Simulation summary

Ac3Ba in Pm-3m was studied in PBE, where its density equals 7.12 g/cm³, its energy above competing phases equals 74 meV/atom, its cohesive energy equals 3.16 eV/atom and its states at Fermi level equals 2.08 per eV per atom.

Within PBE, BePt in Pm-3m is found to have a formation energy of -0.73 eV per atom.

Within r2SCAN, PmRbF4 in P4/mmm is found to have a formation energy of -3.97 eV per atom.

Within r2SCAN, Os2Y2I in P-6m2 is found to have a density of 8.50 g/cm³, an energy above competing phases of 68 meV/atom, a cohesive energy of 5.78 eV/atom and a states at Fermi level of 0.99 per eV per atom.